crystal, case, method, remark, entropy of reaction at 298 K and 1 bar [J/(mol K)], change in zero-point energy on reaction [kJ/mol]
gas-phase reaction RuO4 + Si(OH)(OSiH3)3 → RuO3(OSi(OSiH3)3)(OH), second reactant: a molecular model of a lone silanol; surface modeled: silica, ωB97X-D3(BJ), "a species has a lower, rearranged form", -187.0, 8.1
abstraction reaction Si2H6 + Br → SiH3SiH2 + HBr in the gas phase, -, ωB97X-D3(BJ), -, 41.2, -8.7
oxidative addition Mo(CO)5(g) + CH4(g) → MoH(CH3)(CO)5(g), -, ωB97X-D3(BJ), -, -122.4, -4.4
gas-phase reaction GaF3 + N2H4 → Ga(NH2NH)F2 + HF, -, ωB97X-D3(BJ), -, -4.9, -7.5
the gas-phase addition MoO2F2 + Si2H6 → MoO(SiH3O)(SiH3)F2, -, ωB97X-D3(BJ), -, -146.1, 8.1
the gas-phase ligand exchange TaCl5 + Si2H6 → TaHCl4 + SiH3SiH2Cl, -, ωB97X-D3(BJ), -, 30.2, 2.2
oxidative addition RhCl3(g) + HCl(g) → RhHCl4(g), -, ωB97X-D3(BJ), "a ground state's spin is unsure; a species has a lower, rearranged form", -131.8, 7.0
gas-phase reaction MoO2Br2 + SiF(OH)(OSiH3)2 → MoO(OSiF(OSiH3)2)(OH)Br2, second reactant: a molecular model of a silanol beside a fluoride; surface modeled: silica, ωB97X-D3(BJ), -, -221.9, 7.1
exchange reaction MoF5(g) + AlCl3(g) → MoClF4(g) + AlCl2F(g), -, ωB97X-D3(BJ), -, 1.9, 1.4
the gas-phase protolysis AlCl3 + HN(CH3)2 → Al(N(CH3)2)Cl2 + HCl, -, ωB97X-D3(BJ), -, -19.2, -11.7
gas-phase ligand-exchange reaction Ga(CH3)3 + SiH3N(CH3)2 → Ga(N(CH3)2)(CH3)2 + SiH3CH3, -, ωB97X-D3(BJ), -, -23.8, 2.4
the gas-phase protolysis SiHCl3 + CH3CH(CH3)OH → SiCl3OCH(CH3)2 + H2, -, ωB97X-D3(BJ), -, -56.4, -19.0
gas-phase silylation reaction MoO2Br2 + SiHCl3 → MoO2(SiCl3)Br + HBr, -, ωB97X-D3(BJ), "a species has a lower, rearranged form", -8.7, -8.1
insertion channel of the gas-phase SiHCl + SiH(CH3)3 reaction leading to CH3Si(CH3)2SiH2Cl, -, ωB97X-D3(BJ), -, -157.6, 9.7
exchange reaction RhCl3(g) + Si2H6(g) → RhHCl2(g) + SiH3SiH2Cl(g), -, ωB97X-D3(BJ), a ground state's spin is unsure, 32.3, -1.1
gas-phase oxidative addition Mo(CH2CHCH2)Cp(CO) + HI → MoH(CH2CHCH2)CpI(CO), -, ωB97X-D3(BJ), -, -160.0, 15.4